| Compound | Space group | Case | Method | Remark | Result |
|---|---|---|---|---|---|
| adsorbate-free Rh(111) | - | Cu atom (in C5H7CuO2; bonded to 2 O, and to 3 Rh of the surface) of the adsorbed product of the step Cu(acac)2 → Cu(acac)* + acac*, coverage = 1.01/nm2 | PBEsol ΔSCF on r²SCAN+rVV10 geometries | not checked against measurements; the product may have lower forms; less sure for a transition metal in a compound | core-level Cu 2p3/2 binding-energy shift (relative to Cu bonded to 2 O and 2 C in gaseous Cu(hfac)(vtms), after adding the adsorbate-free surface's work function) -2.82 eV |
| a shorted capacitor of wurtzite Al0.67Sc0.33N (0001) between Pt(111) electrodes | - | 8 cation planes thick, ordered alloy with zigzag chains of the rarer cation, fcc Pt strained to fit the film, abrupt single-domain model, polarized from bottom to top, with one added H atom in the layer of cation plane 7 from the bottom, one per 55 Å², neutral cell, planes counted from the interface that the polarization points away from | r²SCAN+rVV10 | not checked against measurements | polar cation–anion off-centring along the film normal in cation layer 7 0.58 angstrom; polar cation–anion off-centring along the film normal in cation layer 8 0.65 angstrom |
| beta-Ga2O3 | C2/m | Zn on Ga's site next to interstitial Li, charge +2, spin 1, on the Ga site with 4 O at a mean 1.84 Å, about Cs symmetry, nucleus: Zn with 4 O at 1.80 to 2.08 Å, 1 Ga at 2.50 Å and 1 Li at 2.50 Å, part of the defect, 2.99 Å from the atom with the most spin | HSE06 | the isotropic part lacks core polarization | principal component of A(⁶⁷Zn) with the smallest absolute value 0.04 MHz; intermediate-magnitude principal value of the ⁶⁷Zn hyperfine tensor 0.12 MHz; ⁶⁷Zn principal hyperfine coupling constant (largest in magnitude) 0.31 MHz |
| substrate-free ZrO2 film with a thickness of 6 cation layers, cut parallel to the (001) plane of the polar Pca21 crystal | - | c as the polar axis, (1×2) cell, adsorbates: 2 OH⁻ (positive face) and 2 H⁺ (negative face), defects per 53 Å² cell: 1 Be_Zr and 1 V_O, dopant site: outermost cation layer at the positive polar face | r²SCAN+rVV10 | not checked against measurements; includes a lasting rearrangement of the host | average effective coordination number (ECN) of beryllium atoms 3.0; average Be bond length 1.575 angstrom; average atoms-in-molecules (AIM) charge on beryllium 1.73 e; shortest Be–V_O distance 2.57 angstrom; mean per-bond change in bond vector at large distances from the dopants 0.01 angstrom |
| alpha-quartz SiO2 | P3221 | Mg–Na defect pair (Mg_Si–Na_i), charge 0, spin 1/2, about C1 symmetry, nucleus: Si with 4 O at 1.60 to 1.64 Å, 1.64 Å from the atom with the most spin | HSE06 | the isotropic part lacks core polarization | eigenvalue of A(²⁹Si) closest to zero 16.6 MHz; ²⁹Si principal hyperfine coupling constant (intermediate in magnitude) 20.8 MHz; ²⁹Si HF tensor principal value Aii (largest in magnitude) 20.9 MHz |
| non-crystalline In–Ga–Zn oxide with [In]:[Ga]:[Zn] = 10:1:1 | - | O atom (bonded to 3 In; 3.26 Å from the defect) at an O vacancy (charge 0; the missing O was bonded to 2 In and 1 Ga; nearest metals In at 1.7 Å, Ga at 1.8 Å, In at 2.6 Å, Zn at 3.7 Å and Ga at 3.8 Å) | r²SCAN | not checked against measurements; a learned potential made the glass; with the core hole its sign may differ | O 1s binding energy shift without final-state effects, relative to the O average in the defect-free film -0.38 eV; initial-state ΔBE(O 1s) vs. the same atom without the defect 0.24 eV |
| a-InGaZnO4 cooled at a rate of 3 × 10¹² K/s | - | O atom (neighbours Ga at 1.81 Å (which has 4 O), Zn at 1.94 Å (5 O), Zn at 1.99 Å (3 O); 2.85 Å from the defect) at an O vacancy (charge 0; the missing O was bonded to 1 In, 1 Ga and 1 Zn; nearest metals In at 1.7 Å, Zn at 2.0 Å, Ga at 2.1 Å, Zn at 2.8 Å and Ga at 3.1 Å), spectral broadening 1 eV, measured ZnO peak used as the energy calibration standard | LAK with a full core hole on r²SCAN geometries | such values missed their lab check; a learned potential made the glass; it may ionize in a larger cell | O K-edge onset energy (σ = 0.25 Mb) 531.49 eV; center of mass of the O K-edge XAS spectrum between 528 and 548 eV 538.54 eV; position of the 1st of 3 absorption peaks at the O K edge 535.1 eV; absorption peak position E_peak at the O K edge (peak 2 of 3) 540.5 eV; hν at O K-edge XAS peak 3 of 3 542.6 eV |
| near-interface Al_Hf in an a-HfO2/a-InGaZn4O7 stack | - | 1.0 Å into the amorphous HfO2 from interface 1, at a site bonded to 5 O, Fermi level at the VBM of amorphous InGaZn4O7, against fcc Al and hcp Hf | HSE06 | one site in one model; a hybrid's energy for a metal is a doubtful reference; not checked against measurements | E_form(q = 0) 3.56 eV; E_form(q = -1) 4.60 eV |
| perovskite SrTiO3 with 1 Bi for Sr and 1 Na for Sr in 8 formula units | - | lowest arrangement found, stress-free, space group P1, pseudocubic axes a ≤ b ≤ c | r²SCAN+rVV10 | not checked against measurements; functionals give different space groups | a-axis lattice constant 3.871 angstrom; b-axis lattice constant 3.879 angstrom; c-axis lattice constant 3.933 angstrom; volume per formula unit 59.06 Å^3; avg. ∠M–X–M (X = anion linking MX₆ octahedra) 167.6 degrees; largest deviation of α, β or γ from 90° 0.1 degrees |
| In on Ta's site in amorphous Ta40W35Si25 | - | mean over sites | r²SCAN | a learned potential made the glass | Bader charge of In 0.13 e; Bader atomic volume of In 16.2 Å^3; local magnetic moment of In 0 μ_B; nearest-neighbor distance of In 2.65 angstrom |
| H2 on Ge(100)(2×1) with a single OH and a single H on each dimer, the OH groups aligned on one side of the row | - | molecularly adsorbed at 0.78 per nm² | r²SCAN+rVV10 | - | surface distortion energy 0.01 eV; deformation energy of the adsorbate 0.00 eV; ΔE_int of the deformed adsorbate and slab -0.10 eV; nonlocal vdW term of the adsorption energy -0.05 eV; change in zero-point energy upon adsorption 0.07 eV; highest harmonic wavenumber of the adsorbate 4342 cm⁻¹ |
| gas-phase reaction SnCl2 + (CH3)2NNH2 → Sn(CH3N(CH3)NH)Cl + HCl | - | - | collision-limit rate theory on r²SCAN-D4//ωB97X-D3(BJ) | the same calculation in ωB97M-V missed its lab check on rates; no saddle was found, and the real rate may be far lower | log10 of an upper limit on the rate constant (cm³ molecule⁻¹ s⁻¹) at 100 °C in the high-pressure limit -20.7; log10 of an upper limit on the rate constant (cm³ molecule⁻¹ s⁻¹) at 200 °C in the high-pressure limit -18.7; log10 of an upper limit on the rate constant (cm³ molecule⁻¹ s⁻¹) at 300 °C in the high-pressure limit -17.4; log10 of an upper limit on the rate constant (cm³ molecule⁻¹ s⁻¹) at 400 °C in the high-pressure limit -16.4 |
| HF2⁻-mediated Hf–O bond scission in the HfO2 model cluster Hf(OH)3-OHf(OH)3 in water | - | 3 additional explicit H₂O, etchant at 1 mol L⁻¹, path starting with binding of the new group at the metal center | ωB97M-V/SMD//B3LYP-D4 | this method missed its lab check; includes the metal's uptake of water; the metal may hold too few waters; forms with a further bridge, which can be much lower, were left out | complexation free energy at 25 °C (reactant complex minus separated reactants) -90.2 kJ mol⁻¹; ΔG_TS1 referenced to the separate reactants (Hf–F bond making and H transfer, T = 25 °C) -79.3 kJ mol⁻¹; Gibbs energy change at 25 °C from the separated reactants to the first intermediate (bond uncleaved, metal bearing a new group other than water) -145.8 kJ mol⁻¹; free energy of the second transition state (formation of the Hf–F bond) relative to the isolated reactants at 25 °C -112.3 kJ mol⁻¹; relative free energy of the bond-intact second intermediate bearing a new non-aqua ligand on the metal (25 °C, sum of isolated reactants set to zero) -186.8 kJ mol⁻¹; ΔG(TS3, Hf–O cleavage) vs. separated reactants at 25 °C -126.2 kJ mol⁻¹ |
| dissociation of adsorbed SiCl4 into SiCl3* and Cl* on Si-terminated TaSi2(10-12) bearing 3.9 N(CH3)2 per nm² | - | supercell area of 1.53 nm² | harmonic transition-state theory on RPBE//rev-vdW-DF2 | the barrier may be too low, as DFT didn't follow the whole path; may be too fast, as any rise to the separated fragments isn't counted; the reactant is unbound in this method, so this means little | log₁₀ of the forward rate constant kf (s⁻¹) at 200 °C -6.3; log₁₀ of the forward rate constant kf (s⁻¹) at 300 °C -2.9; log₁₀ of the forward rate constant kf (s⁻¹) at 400 °C -0.5 |
| aqueous [Bi(C5H7O2)(OH)(H2O)2]⁺ | - | roughly square pyramidal, singlet, ligand bound by 2 carbonyl O; ligand, in any protonation state: acetylacetonate | B3LYP-D4/C-PCM with no outer waters | - | O–H bond length for the most positively charged H 0.972 angstrom; zero-point energy (ZPE) 449.8 kJ mol⁻¹; CN_Bi 5 |
| polar orthorhombic HfO2 (space group 29) with cation-site Tb at 6.25% and compensating O vacancies on 1.56% of the O sublattice | - | stress-free, one Hf30Tb2O63 SQS, most favourable unconstrained ferroelectric reversal path identified in a cell of 32 f.u. | HSE06 on r²SCAN+rVV10 geometries | not checked against measurements | ΔEsw (switching barrier) 60.7 meV per formula unit |
| unpassivated clean InSb(110) surface | - | neutral Ga atom on In's site, 1.80 nm² supercell | ωB97M-V//r²SCAN+rVV10 | r2SCAN+rVV10 missed its lab check | ΔE_seg from layer 6 to the surface layer, negative when the atom prefers the surface layer 0.00 eV; E(layer 2) − E(layer 6) -0.01 eV; segregation energy from the sixth atomic layer to the third atomic layer, negative if favourable -0.01 eV; ΔE_seg (L6 → L4), <0 favourable 0.00 eV |
| amorphous indium-gallium oxide (1:5 In:Ga) | - | O atom (bonded to 4 Ga; to 3 Ga without the defect; 3.79 Å from the defect) at interstitial H (charge -1; as a hydroxyl; nearest metals Ga at 2.5 Å, In at 2.7 Å, Ga at 2.7 Å, Ga at 2.9 Å and Ga at 2.9 Å) | r²SCAN | not checked against measurements; a learned potential made the glass; metals trap two of the electrons, and in HSE06 such forms are almost never as stable as charge +1; without the cell's charged background, about 0.2 eV higher per unit of positive charge; with the core hole its sign may differ | O 1s binding energy shift without final-state effects, relative to the O average in the defect-free film 0.04 eV; initial-state ΔBE(O 1s) vs. the same atom without the defect 0.13 eV |
| gaseous Ti(C9H16NO2)2(NEt2)2 (C9H16NO2 has SMILES COCCCN=C(C)C=C(C)[O-]) | - | from the crystal with space group C2/c, 2 formula units per primitive cell, hypothetical packing copied from the Zr analogue | r²SCAN on an unrelaxed geometry taken from a crystal | - | relative energy of the S = 1 state with respect to the S = 0 state 163 kJ mol⁻¹ |
| cubic GaP | - | substitutional Sb impurity at the Ga site, charge-state-specific ground-state geometry | HSE06 | not checked against measurements | relaxation volume for q = +1, EF at the VBM 15.5 Å^3; trace of the relaxation volume tensor for q = +1, EF at the CBM 12.3 Å^3; formation energy shift per percent of tensile biaxial (001) strain, q = +1, at EF = EV -97 meV/%; strain coefficient of the formation energy for uniaxial stress along [110], tension positive, charge state q = +1, EF = VBM -47 meV/% |
| interstitial Co inside the layer in free-standing monolayer InSe | - | - | rev-vdW-DF2 | not checked against measurements | binding energy of the free neutral atom to the sheet (positive if bound) 3.35 eV |
| Si3H8* → SiH3SiH2* + SiH3* step on Si-terminated C54 TiSi2(111) at a C6H6 pre-coverage of 1.7 nm⁻² | - | supercell area of 1.82 nm² | harmonic transition-state theory on optB88-vdW//rev-vdW-DF2 | the same calculation in rev-vdW-DF2 missed its lab check on clean surfaces' barriers; a pose with a barely broken bond is lower; an adsorbed state may be short-lived; it may split as it lands | log₁₀ of the forward rate constant kf (s⁻¹) at 200 °C 2.0; log₁₀ of the forward rate constant kf (s⁻¹) at 300 °C 3.6; log₁₀ of the forward rate constant kf (s⁻¹) at 400 °C 4.7 |
| interstitial Rh in amorphous Sc2O3 | - | net charge +3, mean of per-cell minimum-energy sites | r²SCAN | a learned potential made the glass | Bader charge of Rh 1.24 e; N↑ − N↓ 0.0 μ_B |
| Pt segregated to the coincidence interface between Mo(110) and TiN(001) | - | Γ = 1/0.84 atoms/nm², 12:10 interface supercell, twisted by 26.2°, TiN lattice strained -1.9% and -4.1% | PBEsol | the same calculation in r2SCAN missed its lab check; an idealized interface, with no sites tried inside the TiN; the fracture surfaces are metastable | Rice-Wang ΔW_sep per solute, solute retained on the cleaved TiN surface (< 0 embrittling) 3.10 eV |